According to HSE12, AlCu (space group P21/m) has a density of states within about 0.2 eV of the Fermi energy of 0.206 states/eV per atom and a ⟨v_F⟩ of 12.26 10⁵ m/s. At the GGA-PBEsol level, a (0001) slab of Sc4Rh2Ga (space group R-3m) (14.5 Å film) shows a density of states within about 0.2 eV of the Fermi energy of 0.649 states/eV per atom. According to r²SCAN, a (101) slab of Ru2ZnAl3 (space group P4/mmm) (5.8 Å film) has a density of states within about 0.2 eV of the Fermi energy of 0.495 states/eV per atom. At the mBEEF level, TaPd2Zn (space group P4/mmm) shows a density of states within about 0.2 eV of the Fermi energy of 0.466 states/eV per atom and a ⟨v_F⟩ of 5.426 10⁵ m/s. At the GGA-PBEsol level, a (100) slab of Sc3CAs (space group Cmcm) (5.3 Å film) shows a density of states within about 0.2 eV of the Fermi energy of 0.892 states/eV per atom. At the N12 level, Ni7Ge2Si (space group I4/mmm) shows a density of states within about 0.2 eV of the Fermi energy of 0.435 states/eV per atom. At the GGA-PBEsol level, a (110) slab of SrMgGe3 (space group Cmcm) (8.5 Å film) shows a density of states within about 0.2 eV of the Fermi energy of 0.387 states/eV per atom. According to r²SCAN, a film with its surfaces parallel to the (100) planes of Pt8Al (about 8 Å thick ({110} on the underlying cubic axes)) has a density of states within about 0.2 eV of the Fermi energy of 1.130 states/eV per atom. At the GGA-PBEsol level, a (100) slab of LaAg2Al2 (space group I4/mmm) (9.0 Å film) shows a density of states within about 0.2 eV of the Fermi energy of 0.734 states/eV per atom. According to GGA-PBEsol, a (110) slab of Hf2ZrIrN (space group Cmcm) (6.2 Å film) (remark: doubtful) has a density of states within about 0.2 eV of the Fermi energy of 0.516 states/eV per atom. According to HSE, a (101) slab of CaTaGe (space group P4/nmm) (3.6 Å film) has a density of states within about 0.2 eV of the Fermi energy of 0.682 states/eV per atom. At the HSE level, a (101) slab of Hf5RhSb2 (space group I4/mcm) (7.3 Å film) shows a density of states within about 0.2 eV of the Fermi energy of 0.585 states/eV per atom.